First-principles data

At the HSE06 on r2SCAN geometries level, P-4m2 GaAlAs2 with 6.8×10²⁰ Si atoms/cm³ occupying 6.25% of the Al positions (ordered alloy, periodic array of neutral dopants, at the undoped r2SCAN lattice, no spin-orbit coupling) (remark: not checked against measurements) shows a number of conduction electrons per impurity atom of 1 and a calculated undoped band-gap energy Eg0 of 1.825 eV.
According to LAK on r2SCAN geometries, an O atom (bonded to 1 In and 2 Ga; 3.00 Å from the defect) at an O vacancy holding one H (charge +1; as H on metal; the missing O was bonded to 1 In, 1 Ga and 1 Zn; nearest metals Ga at 1.8 Å, In at 2.1 Å, Zn at 2.3 Å, Ga at 3.1 Å and In at 3.7 Å) in a-InGaZnO (In:Ga:Zn = 3:2:1) (remark: such values missed their lab check; a learned potential made the glass) has a ¹⁷O quadrupolar coupling constant C_Q of 5.10 MHz.
According to transition-state theory on HSE06-D3(BJ) on r2SCAN+rVV10 geometries, one Br atom on free-standing graphene with a divacancy whose 4 rim atoms are replaced by O (remark: not checked against measurements; bonds of the sheet break open; the atom probably desorbs more easily than it passes; rough, by a factor of ten or more; no tunnelling) has a log₁₀(k/s⁻¹) for through-sheet barrier crossing from the landing site at 25 °C of -43.2 and a log₁₀(k/s⁻¹) for through-sheet barrier crossing from the landing site at 400 °C of -13.0.
At the DFT (r2SCAN) level, C on As's site next to O on As's site in zinc-blende AlAs (space group F-43m) (charge 0, atom: C with 4 Al at 1.94 to 2.03 Å, part of the defect) shows a ground-state Bader charge of C of -2.80 e.
According to hybrid DFT (HSE06), a Si dangling bond (backed by three O) near the interface of SiO2 on the polar faces of 4H-SiC (4.6 Å into the amorphous SiO2 from interface 1, the Si face, (0001), of 4H-SiC against SiO2, total charge 0, reaction: Si• + H2S → Si-SH + H) (remark: one path at one site in one model; an end point may not be fully relaxed; not checked against measurements) has a TS energy referenced to the separated reactants, neutral dangling bond and gas-phase H2S of 0.65 eV and an EFS relative to neutral DB + H2S(g) of 0.57 eV.
According to r2SCAN+rVV10, a bilayer of ZrSSe (S-Zr-Se from the bottom) on ZrSSe (Se-Zr-S from the bottom) in AcB BaC stacking (sites lettered from the bottom, anions in capitals) (remark: not checked against measurements) has a stacking energy relative to AcB CbA of 53.20 meV per unit cell and a distance from the top atomic plane of the lower layer to the bottom atomic plane of the upper layer of 3.564 Å.
According to HSE06 on r2SCAN+rVV10 geometries, a freestanding HfO2 membrane with (001) faces and 6 cation layers, derived from the tetragonal P42/nmc polymorph (indexed on a 3.6 × 3.6 × 5.2 Å cell, with 1 HCl taken up on each face per 25 Å² cell) (remark: not checked against measurements; the film left that phase as it relaxed, and what it became depends on the search; sensitive to the arrangement of H) has an abs. face-to-face vacuum-level offset of 0.00 eV.
According to RPBE, CaAg2 (space group Imma, no. 74) (remark: not checked against measurements) has a SF, summed over both spins of 19.5 Å⁻², a ⟨vF⟩ of 8.29 ×10⁵ m/s and a g(EF), electronic density of states per atom at the Fermi level of 0.378 states/(eV atom).
At the PBE0-D3(BJ) on r2SCAN+rVV10 geometries level, the reaction Hf-O + H2 → Hf-H + H-O of one molecule with one Hf-O bond in Hf2Si2O5N2 in non-crystalline form (lowest found in a search over such bonds) (remark: barely checked against measurements; a learned potential made the glass; probably about 0.2 eV too low, to judge by coupled cluster on molecules; the search is unsure in glasses with a metal; the attacked bond doesn't fully break; a higher saddle may lie on the way) shows a TS energy (relative to the isolated molecule and bare glass) of 0.68 eV.
At the DD-r2SCAN level, Hf substituting for Y in bixbyite yttrium oxide (on the Y site with 6 O neighbours at a mean 2.28 Å, net spin 0 μB at charge +1 and 1 μB at charge 0, in a metastable form at charge +1) (remark: such values missed their lab check) shows a Franck–Condon relaxation energy in charge state +1 after a vertical transition from charge state 0 of 1.40 eV, a S (q = +1, from the q = 0 geometry) of 36, a 1D effective phonon energy ħΩ, charge +1, +1/0 CCD of 34 meV and a 1D effective phonon energy ħΩ, charge 0, +1/0 CCD of 34 meV.
According to DFT (r2SCAN), Rh substituting for Ga in zinc-blende gallium arsenide (charge +2) (remark: such values missed their lab check, which had only other elements; one k-point can split like atoms by about 0.3 eV) has a ΔEB(Ga 2p) relative to the perfect crystal (initial state, mean of 11 atoms 4.0 Å from the defect centre) of 0.42 eV.
According to PBE0-D3(BJ)/SMD//B3LYP-D4, the aqueous cleavage of the Si-O bond of Si(CH2Cl)(CH3)2-OSiH3 (a cluster model of a silylated oxide or low-k film) by OH⁻ (3 further explicit waters, etchant at 1 mol/L, associative path) (remark: this method missed its lab check; the change with temperature is unreliable) has a common logarithm of the transition-state theory (TST) rate per bond per second in 1 molar etchant at 80 °C of 0.7.
At the DFT (r2SCAN) level, interstitial H paired with Ge substituting for Si in low quartz (silica) (net spin 1 μB at charge 0 and 0 μB at charge -1) (remark: it has rearranged away from the named sites; one charge is never the lowest (negative U); such barriers missed their lab check, and real ones can be far lower) shows a classical electron trapping barrier from configuration-coordinate potential energy curves, defect charge 0 before capture of 0.45 eV, a Marcus barrier height for electron trapping at the defect with charge 0 of 0.26 eV and a Marcus barrier for valence-band hole capture by the -1 charge state of 0.63 eV.
According to LC-ωPBE-D3(BJ)/SMD//B3LYP-D4, the reaction of the F⁻ anion with SiF3–NHBH2 (model compound for SiBN) that cleaves the Si–N linkage in water (3 further explicit waters, etchant at 1 mol/L, associative path) (remark: this method missed its lab check; the change with temperature is unreliable; ωB97M-V's Si-N barriers are far below those from measured etch rates) has a common logarithm of the transition-state theory (TST) rate per bond per second in 1 molar etchant at 80 °C of 2.0.
According to rev-vdW-DF2 on r2SCAN+rVV10 geometries, one He atom in La2Si2O7 in non-crystalline form (at one cell's bottleneck, in a ring of 2 La, 2 Si and 4 O atoms, centred 1.91 Å from the nearest atom of the undisturbed glass, closest contact He to O 2.24 Å) (remark: not checked against measurements; a learned potential made the glass) has a permeation barrier (highest point on the lowest-barrier path through the glass, relative to the free gas) of 1.01 eV and a diffusion barrier (highest point on the lowest-barrier path through the glass, relative to the lowest-energy site) of 0.92 eV.
According to hybrid DFT (HSE06), V_Si near the SiO2/Si0.75Ge0.25(110) interface (Si0.75Ge0.25 pseudomorphic to Si) (8.7 Å into the Si0.75Ge0.25 from interface 1, at a site bonded to 3 Ge + 1 Si) (remark: one site in one model; this method missed its lab check) has an effective correlation energy U_eff at charge state -1 of 0.27 eV and an effective correlation energy U_eff at charge state -2 of 0.34 eV.